First-principles data

With r²SCAN+rVV10, we obtain for the reaction Al* + 3 F* + 2 Htfac(g) → Al vacancy + AlF(tfac)2(g) + 2 HF(g) (tfac = trifluoroacetylacetonate) at a top Al atom (originally bonded to 6 F) on 6-coordinate surface site on α-AlF3(01-12) (1.92 nm² supercell) (remark: this method missed its lab check on which materials etch) an overall energy of reaction per atom etched of 4.69 eV.

Calculations on the reaction Zr* + 4 F* + 4 HNMe2(g) → Zr vacancy + Zr(NMe2)4(g) + 4 HF(g) at a top Zr atom (originally bonded to 6 F) on β-phase ZrF4(-111) (1.80 nm² supercell) with HSE06-D3(BJ)//r²SCAN+rVV10 (remark: r2SCAN+rVV10 missed its lab check on which materials etch) yield an overall energy of reaction per atom etched of 7.05 eV.

Calculations on the reaction Fe* + 3 F* + 2 Sn(acac)2(g) → Fe vacancy + FeF(acac)2(g) + 2 SnF(acac)(g) at a top Fe atom (originally bonded to 5 F) on fivefold site of FeF3(01-12) (1.33 nm² supercell) with RPBE//r²SCAN+rVV10 (remark: r2SCAN+rVV10 missed its lab check on which materials etch) yield an overall energy of reaction per atom etched of 0.83 eV.

With rev-vdW-DF2//r²SCAN+rVV10, we obtain for the reaction Zr* + 4 F* + 4 H2(g) → Zr vacancy + ZrH4(g) + 4 HF(g) at a top Zr atom (originally bonded to 6 F; already out on the surface, 6.4 Å from its lattice site) on fluorinated monoclinic ZrO2(-111), with 18.0 F per nm² (in a rebuilt form of the surface, 1.33 nm² cell) (remark: r2SCAN+rVV10 missed its lab check on which materials etch; the surface has many rebuilt forms, and lower ones may exist; the surface is metastable, as it has a lower form) an overall energy of reaction per atom etched of 11.57 eV.

With ωB97M-V//r²SCAN+rVV10, we obtain for the reaction Ca* + 2 F* + PMe3(g) → Ca vacancy + CaF2(PMe3)(g) at a top Ca atom (originally bonded to 7 F) on CaF2(111) slab (1.52 nm² supercell) (remark: not checked against measurements) an overall energy of reaction per atom etched of 5.81 eV.

Calculations on the reaction Ni* + 2 F* + Ga(NMe2)3(g) → Ni vacancy + NiF(NMe2)(g) + GaF(NMe2)2(g) at a top Ni atom (originally bonded to 5 F) on NiF2(110) slab (1.20 nm² supercell) with RPBE//r²SCAN+rVV10 (remark: r2SCAN+rVV10 missed its lab check on which materials etch) yield an overall energy of reaction per atom etched of 1.88 eV.

With HSE06-D3(BJ)//r²SCAN+rVV10, we obtain for the etch reaction HfF4(s) + H2O(g) → HfF3(OH)(g) + HF(g) of bulk HfF4 crystal [C2/c] (remark: only r2SCAN+rVV10 has a lab check's verdict) an overall energy of reaction per atom etched of 2.83 eV.

Calculations on the reaction La* + 3 Cl* + 2 HBr(g) → La vacancy + LaClBr2(g) + 2 HCl(g) at a top La atom (originally bonded to 8 Cl) on LaCl3(10-10) (1.96 nm² cell) with r²SCAN+rVV10 (remark: this method missed its lab check on which materials etch) yield an overall energy of reaction per atom etched of 4.81 eV.

With RPBE//r²SCAN+rVV10, we obtain for the reaction Sn* + 4 F* + 4 CF3COOH(g) → Sn vacancy + Sn(CF3COO)4(g) + 4 HF(g) at a top Sn atom (originally bonded to 5 O and 1 F) on fluorinated rutile SnO2(110) (9.3 F/nm²) (1.29 nm² supercell) (remark: r2SCAN+rVV10 missed its lab check on which materials etch; sensitive to the slab's thickness) an overall energy of reaction per atom etched of 3.27 eV.

Calculations on the etch reaction MgF2(s) + 2 PEt3(g) → MgF2(PEt3)2(g) of bulk MgF2 [P42/mnm] with RPBE//r²SCAN+rVV10 (remark: only r2SCAN+rVV10 has a lab check's verdict) yield an overall energy of reaction per atom etched of 1.66 eV.

Calculations on the reaction Fe* + 2 Cl* + 2 pyridine(g) → Fe vacancy + FeCl2(py)2(g) (py = pyridine) at a top Fe atom (originally bonded to 5 Cl) on FeCl2(10-14) slab (1.50 nm² supercell) with r²SCAN+rVV10 (remark: not checked against measurements; includes a rearrangement of the surface; the vacancy's form may be peculiar to r2SCAN+rVV10) yield an overall energy of reaction per atom etched of -0.23 eV.

Calculations on the reaction Zr* + 4 F* + 2 CH3COOH(g) → ZrF2(CH3COO)2(g) + 2 HF(g) at the added Zr atom (originally bonded to 6 F) on β-ZrF4(100) with one added ZrF4 unit (1.54 nm² supercell) with HSE06-D3(BJ)//r²SCAN+rVV10 (remark: r2SCAN+rVV10 missed its lab check on which materials etch) yield an overall energy of reaction per atom etched of 1.85 eV.